formula & case & theory & remark & result \\
\hline
amorphous Si$_2$N$_2$O surface with 1.7 NH$_2$/nm², 3.4 OH/nm² and 3.4 NH/nm² & etch step (*N)(*O)2Si(OH) + H2O(g) → (*O)2Si(OH)2 + *NH (H2O breaking the Si-N back bond), initial d(Si-O) = 1.62, 1.63, 1.63 Å and d(Si-N) = 1.71 Å at the reacting Si, 1.71 Å bond broken, cell area 1.18 nm² & r2SCAN+rVV10 & its edge-sharing tetrahedra may be unusually reactive; one patch of a glass that a learned potential made; one site of one small amorphous model; the surface is metastable, as it has a lower form & length of the new Si-O bond in the product 1.65 Å; length of the new N-H bond in the product 1.01 Å \\
hydroxylated α-Al$_2$O$_3$(0001), with 15.3 bridging OH per nm² & reaction O-SiH2(NHtBu)* + H2O → O-SiH2(OH)* + tBuNH2 (co-reactant's ligand exchange; following O-H* + SiH2(NHtBu)2 → O-SiH2(NHtBu)* + tBuNH2; the grafted Si is bonded to one O of the surface), slab area 1.37 nm² per cell & r2SCAN+rVV10 & - & length of the new Si-O bond in the product 1.63 Å \\